formula, system, method, remark, result
S substituting for Ni at the coincidence interface of Si-terminated NiSi2(111) with Ta-terminated WC-type TaN(0001), "substituting on the most open Ni site, one solute atom per 0.88 nm², matched at 7:12 surface cells, rotated by 10.9°, TaN strained by -1% and -1%", r2SCAN meta-GGA, "not checked against measurements; an idealized interface, with no sites tried inside the TaN; the solute relaxes over 1 Å off that site", segregation energy from a substitutional site in bulk NiSi2 (negative if bound) -2.43 eV
S on a Si site at the Si-terminated NiSi2(111)/O-terminated α-quartz SiO2(0001) coincidence interface, "0.88 nm² of interface per solute atom, surface cell ratio 7:4, relative rotation 19.1°, residual SiO2 strain 2.4% / 2.4%", r2SCAN meta-GGA, "not checked against measurements; an idealized interface, with no sites tried inside the SiO2; the partner has distorted; the solute relaxes over 1 Å off that site", segregation energy from a substitutional site in bulk NiSi2 (negative if bound) (most stable site) -1.88 eV